Computed values

Calculations on the reaction O-[C3H9Si]* + Hf(OiPr)4 → O-Hf(OiPr)3* + [C3H9Si]OiPr (Hf(OiPr)4 = tetraisopropoxohafnium) at a full inhibitor layer of (dimethylamino)trimethylsilane (bound by SiMe3(NMe2) + H* → SiC3H9* + C2H7N; 2.8 per nm²), less one molecule per cell, on a-SiO2 with an OH site density of 4.1 sites/nm² (1.45 nm² cell, gas at 10 Pa) with transition-state theory on r²SCAN+rVV10 (remark: not checked against measurements; crowded by its periodic images; from a constrained structure, not a true saddle; one patch of a glass that a learned potential made; the slab has a lower form; the top may be a constrained point on the way into the layer; with estimated vibrations) yield a log10 of the prefactor of the reaction from the adsorbed state in s⁻¹ (250 °C) of 10.8 and a log10 of the rate constant of the reaction from the adsorbed state in s⁻¹ (250 °C) of 5.9. Calculations on the reaction [C11H19O2]* + Ru(tmm)(CO)3 → [C11H19O2]Ru(tmm)(CO)2* + CO (Ru(tmm)(CO)3 = tricarbonyl(trimethylenemethane)ruthenium) at a full inhibitor layer of 2,2,6,6-tetramethyl-3,5-heptanedione (enol) (bound by Hthd → C11H19O2* + ½ H2; 1.9 per nm²) on clean Ru(0001) (1.57 nm² cell, gas at 10 Pa) with transition-state theory on r²SCAN+rVV10 (remark: not checked against measurements; an unconfirmed saddle; with estimated vibrations) yield a log10 of the prefactor of the reaction from the adsorbed state in s⁻¹ (250 °C) of 12.5 and a log10 of the rate constant of the reaction from the adsorbed state in s⁻¹ (250 °C) of -8.4.